Simulation summary

Compound & Space group & Case & Theory & Result \\
\hline
Sc2Ag & I4/mmm & on the lattice of Sc2Zn & DFT-PBEsol & electronic density of states near the Fermi level (within about 0.2 eV) 1.882 states/eV per atom; average Fermi velocity 1.930 10⁵ m/s \\
Rh$_{5}$Zn$_{4}$Al & P4/mmm & - & r2SCAN+SOC & electronic density of states near the Fermi level (within about 0.2 eV) 0.466 states/eV per atom \\
LaCuGa3 & I4mm & +2% uniaxial strain along [110] & WC & electronic density of states near the Fermi level (within about 0.2 eV) 0.336 states/eV per atom; strain energy 2.464 meV atom⁻¹; σ (uniaxial, tension positive) 2.059 GPa \\
Ni5FeCo4 & P4/mmm & - & rVV10 & electronic density of states near the Fermi level (within about 0.2 eV) 1.387 states/eV per atom; spin polarization near E$_{F}$ -78.03 %; max. atomic spin moment m$_{s}$ 2.671 Bohr magnetons \\